* tetragonal Ge2 Ir3 Mn2 (No. 139): r2SCAN magnetic moment 0.00 μB per atom
* ScGaO3 (C2/m), (100) surface: r2SCAN surface energy 0.68 J/m²
* NiIr3Si2 (P-4m2), (210) surface, no spin: r2SCAN work function 5.04 eV
* trigonal O6 Sr1 Te1 Zr1 (No. 149): r2SCAN formation energy -2.53 eV per atom
* orthorhombic ordered Mg0.7Zn0.3O (No. 59): r2SCAN electronic permittivity by r2SCAN 3.44
* trigonal C6 Ca2 Pd1 (No. 164): r2SCAN volume 13.9 Å³ per atom
* orthorhombic O1 Sn1 (No. 29): r2SCAN+rVV10 formation energy -1.41 eV per atom; vs experiment: O1 Sn1 (P4/nmm): formation enthalpy -280.7 kJ/mol (298 K)
* rhombohedral B1 Be4 P1 S4 (No. 160): r2SCAN bulk modulus 108 GPa
* rhombohedral F1 O12 Y3 Zr4 (No. 146): HSE06 calculated band gap 5.93 eV
* triclinic S16 Se13 Sn2 W8 (No. 2): G₀W₀@r2SCAN (with r2SCAN's spin-orbit coupling added) calculated least direct gap by G0W0 with spin-orbit coupling 1.30 eV, calculated excess of the least direct gap over the band gap by G0W0 with spin-orbit coupling 0.19 eV
* rhombohedral Ga1 Ge2 Ni2 Zn1 (No. 160): PBEsol density 7.52 g/cm³, energy above competing phases 42 meV/atom, states at Fermi level 0.37 per eV per atom
* GdAg24AlRh6F48 (P-1): r2SCAN shear modulus 10 GPa, Young's modulus 29 GPa